First-principles data

[DFT (r2SCAN)] cubic Cd1 Pb3 S4 (#221) (remark: doubtful: the cell and its end members may not have kept one structure): alloy formation enthalpy from the Fm-3m parent compounds PbS and CdS = 58.33 meV per atom